Computed values

gaseous PtOCl, name: chlorooxoplatinum; G0W0@ωB97X-D3(BJ)//ωB97X-D3(BJ) (remark: not checked against measurements; a ground state's spin is unsure; spin-contaminated); vertical ionization energy from occupied level 7 (counted from the HOMO, degenerate levels as one): 12.6 eV; vertical ionization energy from occupied level 8 (counted from the HOMO, degenerate levels as one): 12.8 eV; vertical ionization energy from occupied level 9 (counted from the HOMO, degenerate levels as one): 12.9 eV; vertical ionization energy from occupied level 10 (counted from the HOMO, degenerate levels as one): 13.1 eV; vertical ionization energy from occupied level 11 (counted from the HOMO, degenerate levels as one): 13.3 eV; vertical ionization energy from occupied level 12 (counted from the HOMO, degenerate levels as one): 13.6 eV
gaseous Hf(OMe)4(thf), name: tetramethoxo(tetrahydrofuran)hafnium; G0W0@ωB97X-D3(BJ)//ωB97X-D3(BJ) (remark: not checked against measurements); vertical ionization energy from occupied level 7 (counted from the HOMO, degenerate levels as one): 12.5 eV; vertical ionization energy from occupied level 8 (counted from the HOMO, degenerate levels as one): 12.8 eV; vertical ionization energy from occupied level 9 (counted from the HOMO, degenerate levels as one): 13.0 eV; vertical ionization energy from occupied level 10 (counted from the HOMO, degenerate levels as one): 14.3 eV; vertical ionization energy from occupied level 11 (counted from the HOMO, degenerate levels as one): 14.4 eV; vertical ionization energy from occupied level 12 (counted from the HOMO, degenerate levels as one): 14.5 eV
gaseous MoF2Cl3, name: trichlorodifluoromolybdenum; G0W0@ωB97X-D3(BJ)//ωB97X-D3(BJ) (remark: not checked against measurements); vertical ionization energy from occupied level 7 (counted from the HOMO, degenerate levels as one): 12.4 eV; vertical ionization energy from occupied level 8 (counted from the HOMO, degenerate levels as one): 13.3 eV; vertical ionization energy from occupied level 9 (counted from the HOMO, degenerate levels as one): 13.9 eV; vertical ionization energy from occupied level 10 (counted from the HOMO, degenerate levels as one): 14.5 eV; vertical ionization energy from occupied level 11 (counted from the HOMO, degenerate levels as one): 14.7 eV; vertical ionization energy from occupied level 12 (counted from the HOMO, degenerate levels as one): 16.2 eV
gaseous P(CF3)2, name: bis(trifluoromethyl)phosphorus; G0W0@ωB97X-D3(BJ)//ωB97X-D3(BJ) (remark: not checked against measurements); vertical ionization energy from occupied level 7 (counted from the HOMO, degenerate levels as one): 16.5 eV; vertical ionization energy from occupied level 8 (counted from the HOMO, degenerate levels as one): 17.1 eV; vertical ionization energy from occupied level 9 (counted from the HOMO, degenerate levels as one): 17.3 eV; vertical ionization energy from occupied level 10 (counted from the HOMO, degenerate levels as one): 17.6 eV; vertical ionization energy from occupied level 11 (counted from the HOMO, degenerate levels as one): 20.0 eV; vertical ionization energy from occupied level 12 (counted from the HOMO, degenerate levels as one): 20.7 eV
gaseous ReO3(OH), name: hydroxotrioxorhenium; G0W0@ωB97X-D3(BJ)//ωB97X-D3(BJ) (remark: not checked against measurements); vertical ionization energy from occupied level 7 (counted from the HOMO, degenerate levels as one): 16.0 eV; vertical ionization energy from occupied level 8 (counted from the HOMO, degenerate levels as one): 19.3 eV; vertical ionization energy from occupied level 9 (counted from the HOMO, degenerate levels as one): 29.7 eV; vertical ionization energy from occupied level 10 (counted from the HOMO, degenerate levels as one): 32.6 eV
gaseous TiCl3(NHtBu), name: (tert-butylamido)trichlorotitanium; G0W0@ωB97X-D3(BJ)//ωB97X-D3(BJ) (remark: not checked against measurements); vertical ionization energy from occupied level 7 (counted from the HOMO, degenerate levels as one): 12.8 eV; vertical ionization energy from occupied level 8 (counted from the HOMO, degenerate levels as one): 13.1 eV; vertical ionization energy from occupied level 9 (counted from the HOMO, degenerate levels as one): 13.4 eV; vertical ionization energy from occupied level 10 (counted from the HOMO, degenerate levels as one): 13.5 eV; vertical ionization energy from occupied level 11 (counted from the HOMO, degenerate levels as one): 14.0 eV; vertical ionization energy from occupied level 12 (counted from the HOMO, degenerate levels as one): 14.5 eV
gaseous ReO(OH), name: hydroxooxorhenium; G0W0@ωB97X-D3(BJ)//ωB97X-D3(BJ) (remark: not checked against measurements); vertical ionization energy from occupied level 7 (counted from the HOMO, degenerate levels as one): 14.2 eV; vertical ionization energy from occupied level 8 (counted from the HOMO, degenerate levels as one): 14.4 eV; vertical ionization energy from occupied level 9 (counted from the HOMO, degenerate levels as one): 14.7 eV; vertical ionization energy from occupied level 10 (counted from the HOMO, degenerate levels as one): 18.9 eV; vertical ionization energy from occupied level 11 (counted from the HOMO, degenerate levels as one): 28.8 eV; vertical ionization energy from occupied level 12 (counted from the HOMO, degenerate levels as one): 31.8 eV
gaseous nPrCOOH, name: butyric acid; G0W0@ωB97X-D3(BJ)//ωB97X-D3(BJ); vertical ionization energy from occupied level 7 (counted from the HOMO, degenerate levels as one): 14.9 eV; vertical ionization energy from occupied level 8 (counted from the HOMO, degenerate levels as one): 15.3 eV; vertical ionization energy from occupied level 9 (counted from the HOMO, degenerate levels as one): 16.5 eV; vertical ionization energy from occupied level 10 (counted from the HOMO, degenerate levels as one): 16.9 eV; vertical ionization energy from occupied level 11 (counted from the HOMO, degenerate levels as one): 17.2 eV; vertical ionization energy from occupied level 12 (counted from the HOMO, degenerate levels as one): 19.4 eV
gaseous TiF4(thf), name: tetrafluoro(tetrahydrofuran)titanium; G0W0@ωB97X-D3(BJ)//ωB97X-D3(BJ) (remark: not checked against measurements); vertical ionization energy from occupied level 7 (counted from the HOMO, degenerate levels as one): 14.9 eV; vertical ionization energy from occupied level 8 (counted from the HOMO, degenerate levels as one): 15.1 eV; vertical ionization energy from occupied level 9 (counted from the HOMO, degenerate levels as one): 15.3 eV; vertical ionization energy from occupied level 10 (counted from the HOMO, degenerate levels as one): 15.5 eV; vertical ionization energy from occupied level 11 (counted from the HOMO, degenerate levels as one): 15.9 eV; vertical ionization energy from occupied level 12 (counted from the HOMO, degenerate levels as one): 15.9 eV
gaseous Hf(NMe2)2(OMe), name: bis(dimethylamido)(methoxo)hafnium; G0W0@ωB97X-D3(BJ)//ωB97X-D3(BJ) (remark: not checked against measurements); vertical ionization energy from occupied level 7 (counted from the HOMO, degenerate levels as one): 12.8 eV; vertical ionization energy from occupied level 8 (counted from the HOMO, degenerate levels as one): 13.1 eV; vertical ionization energy from occupied level 9 (counted from the HOMO, degenerate levels as one): 13.7 eV; vertical ionization energy from occupied level 10 (counted from the HOMO, degenerate levels as one): 14.9 eV; vertical ionization energy from occupied level 11 (counted from the HOMO, degenerate levels as one): 15.1 eV; vertical ionization energy from occupied level 12 (counted from the HOMO, degenerate levels as one): 15.2 eV
gaseous Rh(SiH3)(CO)3, name: tricarbonyl(silyl)rhodium; G0W0@ωB97X-D3(BJ)//ωB97X-D3(BJ) (remark: not checked against measurements); vertical ionization energy from occupied level 7 (counted from the HOMO, degenerate levels as one): 12.2 eV; vertical ionization energy from occupied level 8 (counted from the HOMO, degenerate levels as one): 15.0 eV; vertical ionization energy from occupied level 9 (counted from the HOMO, degenerate levels as one): 16.0 eV; vertical ionization energy from occupied level 10 (counted from the HOMO, degenerate levels as one): 16.4 eV; vertical ionization energy from occupied level 11 (counted from the HOMO, degenerate levels as one): 16.8 eV; vertical ionization energy from occupied level 12 (counted from the HOMO, degenerate levels as one): 17.7 eV
gaseous MoCp(CO), name: carbonyl(cyclopentadienyl)molybdenum; G0W0@ωB97X-D3(BJ)//ωB97X-D3(BJ) (remark: not checked against measurements; a ground state's spin is unsure); vertical ionization energy from occupied level 7 (counted from the HOMO, degenerate levels as one): 12.7 eV; vertical ionization energy from occupied level 8 (counted from the HOMO, degenerate levels as one): 13.3 eV; vertical ionization energy from occupied level 9 (counted from the HOMO, degenerate levels as one): 13.7 eV; vertical ionization energy from occupied level 10 (counted from the HOMO, degenerate levels as one): 13.8 eV; vertical ionization energy from occupied level 11 (counted from the HOMO, degenerate levels as one): 13.9 eV; vertical ionization energy from occupied level 12 (counted from the HOMO, degenerate levels as one): 14.0 eV
gaseous IrCp(cod), name: (1,5-cyclooctadiene)(cyclopentadienyl)iridium; G0W0@ωB97X-D3(BJ)//ωB97X-D3(BJ) (remark: not checked against measurements); vertical ionization energy from occupied level 7 (counted from the HOMO, degenerate levels as one): 10.0 eV; vertical ionization energy from occupied level 8 (counted from the HOMO, degenerate levels as one): 10.3 eV; vertical ionization energy from occupied level 9 (counted from the HOMO, degenerate levels as one): 11.0 eV; vertical ionization energy from occupied level 10 (counted from the HOMO, degenerate levels as one): 12.0 eV; vertical ionization energy from occupied level 11 (counted from the HOMO, degenerate levels as one): 12.3 eV; vertical ionization energy from occupied level 12 (counted from the HOMO, degenerate levels as one): 13.2 eV
gaseous GeOI2, name: diiodooxogermanium; G0W0@ωB97X-D3(BJ)//ωB97X-D3(BJ); vertical ionization energy from occupied level 7 (counted from the HOMO, degenerate levels as one): 12.5 eV; vertical ionization energy from occupied level 8 (counted from the HOMO, degenerate levels as one): 12.9 eV; vertical ionization energy from occupied level 9 (counted from the HOMO, degenerate levels as one): 16.5 eV
gaseous NbF5(CO), name: carbonylpentafluoroniobium; G0W0@ωB97X-D3(BJ)//ωB97X-D3(BJ) (remark: not checked against measurements); vertical ionization energy from occupied level 7 (counted from the HOMO, degenerate levels as one): 17.9 eV; vertical ionization energy from occupied level 8 (counted from the HOMO, degenerate levels as one): 18.1 eV; vertical ionization energy from occupied level 9 (counted from the HOMO, degenerate levels as one): 18.4 eV; vertical ionization energy from occupied level 10 (counted from the HOMO, degenerate levels as one): 21.2 eV; vertical ionization energy from occupied level 11 (counted from the HOMO, degenerate levels as one): 35.8 eV; vertical ionization energy from occupied level 12 (counted from the HOMO, degenerate levels as one): 37.1 eV
gaseous ZrO(OH)2, name: dihydroxooxozirconium; G0W0@ωB97X-D3(BJ)//ωB97X-D3(BJ) (remark: not checked against measurements); vertical ionization energy from occupied level 7 (counted from the HOMO, degenerate levels as one): 25.5 eV; vertical ionization energy from occupied level 8 (counted from the HOMO, degenerate levels as one): 30.0 eV; vertical ionization energy from occupied level 9 (counted from the HOMO, degenerate levels as one): 37.7 eV
gaseous Si(allyl)(OMe)3, name: (allyl)trimethoxysilane; G0W0@ωB97X-D3(BJ)//ωB97X-D3(BJ); vertical ionization energy from occupied level 7 (counted from the HOMO, degenerate levels as one): 13.1 eV; vertical ionization energy from occupied level 8 (counted from the HOMO, degenerate levels as one): 13.8 eV; vertical ionization energy from occupied level 9 (counted from the HOMO, degenerate levels as one): 14.6 eV; vertical ionization energy from occupied level 10 (counted from the HOMO, degenerate levels as one): 15.1 eV; vertical ionization energy from occupied level 11 (counted from the HOMO, degenerate levels as one): 15.4 eV; vertical ionization energy from occupied level 12 (counted from the HOMO, degenerate levels as one): 15.5 eV
gaseous Ga(NEt2)2, name: bis(diethylamido)gallium; G0W0@ωB97X-D3(BJ)//ωB97X-D3(BJ) (remark: not checked against measurements); vertical ionization energy from occupied level 7 (counted from the HOMO, degenerate levels as one): 12.0 eV; vertical ionization energy from occupied level 8 (counted from the HOMO, degenerate levels as one): 12.3 eV; vertical ionization energy from occupied level 9 (counted from the HOMO, degenerate levels as one): 12.4 eV; vertical ionization energy from occupied level 10 (counted from the HOMO, degenerate levels as one): 12.5 eV; vertical ionization energy from occupied level 11 (counted from the HOMO, degenerate levels as one): 13.0 eV; vertical ionization energy from occupied level 12 (counted from the HOMO, degenerate levels as one): 13.3 eV
gaseous YMe2(OH), name: hydroxodimethylyttrium; G0W0@ωB97X-D3(BJ)//ωB97X-D3(BJ) (remark: not checked against measurements); vertical ionization energy from occupied level 7 (counted from the HOMO, degenerate levels as one): 28.9 eV; vertical ionization energy from occupied level 8 (counted from the HOMO, degenerate levels as one): 32.3 eV; vertical ionization energy from occupied level 9 (counted from the HOMO, degenerate levels as one): 32.8 eV
gaseous AsFCl2, name: dichlorofluoroarsine; G0W0@ωB97X-D3(BJ)//ωB97X-D3(BJ); vertical ionization energy from occupied level 7 (counted from the HOMO, degenerate levels as one): 16.0 eV; vertical ionization energy from occupied level 8 (counted from the HOMO, degenerate levels as one): 16.3 eV
gaseous MnF3, name: manganese trifluoride; G0W0@ωB97X-D3(BJ)//ωB97X-D3(BJ) (remark: not checked against measurements); vertical ionization energy from occupied level 7 (counted from the HOMO, degenerate levels as one): 15.5 eV; vertical ionization energy from occupied level 8 (counted from the HOMO, degenerate levels as one): 15.9 eV; vertical ionization energy from occupied level 9 (counted from the HOMO, degenerate levels as one): 16.4 eV; vertical ionization energy from occupied level 10 (counted from the HOMO, degenerate levels as one): 16.8 eV; vertical ionization energy from occupied level 11 (counted from the HOMO, degenerate levels as one): 16.9 eV; vertical ionization energy from occupied level 12 (counted from the HOMO, degenerate levels as one): 17.0 eV
gaseous InCl(NMe2), name: chloro(dimethylamido)indium; G0W0@ωB97X-D3(BJ)//ωB97X-D3(BJ) (remark: not checked against measurements); vertical ionization energy from occupied level 7 (counted from the HOMO, degenerate levels as one): 14.0 eV; vertical ionization energy from occupied level 8 (counted from the HOMO, degenerate levels as one): 14.5 eV; vertical ionization energy from occupied level 9 (counted from the HOMO, degenerate levels as one): 14.9 eV; vertical ionization energy from occupied level 10 (counted from the HOMO, degenerate levels as one): 15.9 eV; vertical ionization energy from occupied level 11 (counted from the HOMO, degenerate levels as one): 16.1 eV; vertical ionization energy from occupied level 12 (counted from the HOMO, degenerate levels as one): 16.3 eV
gaseous FCO, name: fluoroformyl radical; G0W0@ωB97X-D3(BJ)//ωB97X-D3(BJ) (remark: not checked against measurements); vertical ionization energy from occupied level 7 (counted from the HOMO, degenerate levels as one): 18.8 eV; vertical ionization energy from occupied level 8 (counted from the HOMO, degenerate levels as one): 18.9 eV; vertical ionization energy from occupied level 9 (counted from the HOMO, degenerate levels as one): 21.8 eV; vertical ionization energy from occupied level 10 (counted from the HOMO, degenerate levels as one): 22.5 eV; vertical ionization energy from occupied level 11 (counted from the HOMO, degenerate levels as one): 34.9 eV; vertical ionization energy from occupied level 12 (counted from the HOMO, degenerate levels as one): 40.0 eV
gaseous Pd(allyl), name: (allyl)palladium; G0W0@ωB97X-D3(BJ)//ωB97X-D3(BJ) (remark: not checked against measurements); vertical ionization energy from occupied level 7 (counted from the HOMO, degenerate levels as one): 10.2 eV; vertical ionization energy from occupied level 8 (counted from the HOMO, degenerate levels as one): 11.4 eV; vertical ionization energy from occupied level 9 (counted from the HOMO, degenerate levels as one): 11.7 eV; vertical ionization energy from occupied level 10 (counted from the HOMO, degenerate levels as one): 13.3 eV; vertical ionization energy from occupied level 11 (counted from the HOMO, degenerate levels as one): 14.7 eV; vertical ionization energy from occupied level 12 (counted from the HOMO, degenerate levels as one): 16.2 eV
gaseous TiF(NMe2), name: (dimethylamido)fluorotitanium; G0W0@ωB97X-D3(BJ)//ωB97X-D3(BJ) (remark: not checked against measurements); vertical ionization energy from occupied level 7 (counted from the HOMO, degenerate levels as one): 13.6 eV; vertical ionization energy from occupied level 8 (counted from the HOMO, degenerate levels as one): 13.9 eV; vertical ionization energy from occupied level 9 (counted from the HOMO, degenerate levels as one): 14.2 eV; vertical ionization energy from occupied level 10 (counted from the HOMO, degenerate levels as one): 15.4 eV; vertical ionization energy from occupied level 11 (counted from the HOMO, degenerate levels as one): 15.8 eV; vertical ionization energy from occupied level 12 (counted from the HOMO, degenerate levels as one): 16.1 eV
gaseous PF3, name: phosphorus trifluoride; G0W0@ωB97X-D3(BJ)//ωB97X-D3(BJ) (remark: not checked against measurements); vertical ionization energy from occupied level 7 (counted from the HOMO, degenerate levels as one): 22.6 eV; vertical ionization energy from occupied level 8 (counted from the HOMO, degenerate levels as one): 38.4 eV; vertical ionization energy from occupied level 9 (counted from the HOMO, degenerate levels as one): 39.8 eV
gaseous Ir(C5Me5)(CO)2, name: dicarbonyl(pentamethylcyclopentadienyl)iridium; G0W0@ωB97X-D3(BJ)//ωB97X-D3(BJ) (remark: not checked against measurements); vertical ionization energy from occupied level 7 (counted from the HOMO, degenerate levels as one): 12.1 eV; vertical ionization energy from occupied level 8 (counted from the HOMO, degenerate levels as one): 12.2 eV; vertical ionization energy from occupied level 9 (counted from the HOMO, degenerate levels as one): 13.0 eV; vertical ionization energy from occupied level 10 (counted from the HOMO, degenerate levels as one): 13.3 eV; vertical ionization energy from occupied level 11 (counted from the HOMO, degenerate levels as one): 13.6 eV; vertical ionization energy from occupied level 12 (counted from the HOMO, degenerate levels as one): 14.2 eV
gaseous BCl(NMe3), name: chloro(trimethylamine)boron; G0W0@ωB97X-D3(BJ)//ωB97X-D3(BJ); vertical ionization energy from occupied level 7 (counted from the HOMO, degenerate levels as one): 14.8 eV; vertical ionization energy from occupied level 8 (counted from the HOMO, degenerate levels as one): 15.3 eV; vertical ionization energy from occupied level 9 (counted from the HOMO, degenerate levels as one): 17.2 eV; vertical ionization energy from occupied level 10 (counted from the HOMO, degenerate levels as one): 18.2 eV
gaseous As(NH2)(NHtBu)2, name: aminobis(tert-butylamino)arsine; G0W0@ωB97X-D3(BJ)//ωB97X-D3(BJ); vertical ionization energy from occupied level 7 (counted from the HOMO, degenerate levels as one): 12.3 eV; vertical ionization energy from occupied level 8 (counted from the HOMO, degenerate levels as one): 12.6 eV; vertical ionization energy from occupied level 9 (counted from the HOMO, degenerate levels as one): 13.1 eV; vertical ionization energy from occupied level 10 (counted from the HOMO, degenerate levels as one): 13.4 eV; vertical ionization energy from occupied level 11 (counted from the HOMO, degenerate levels as one): 13.8 eV; vertical ionization energy from occupied level 12 (counted from the HOMO, degenerate levels as one): 14.2 eV